* calcium stannate (Cmcm): HSE06+BSE refractive index at 589 nm including excitonic effects 2.031
* AgCuY2O4 (P-6m2), (1+1) SL: HSE06+BSE refractive index at 589 nm including excitonic effects 2.323
* rutile TiO2 (P42/mnm): HSE06+BSE refractive index at 589 nm including excitonic effects 2.738; vs experimental value: refractive index = 2.903 (rutile, at 589 nm, higher of two principal indices)
* Cd2TaN3 (Cmc21): HSE06+BSE refractive index at 589 nm including excitonic effects 2.768